[hybrid DFT (HSE06)] 4H-CSi, defect pair of a vanadium-for-Si substitution and a native C interstitial, 4H polytype, charge +2, spin 1/2, on the quasi-cubic site of Si, about Cs symmetry, nucleus: Si with 4 C at 1.86 to 1.92 Å, 3.55 Å from the atom with the most spin, mean of 2 alike (remark: the isotropic part lacks core polarization): ²⁹Si principal hyperfine coupling constant (smallest in magnitude) = -49.1 MHz, median-magnitude eigenvalue of A(²⁹Si) = -49.2 MHz, ²⁹Si A-tensor eigenvalue of greatest magnitude = -67.6 MHz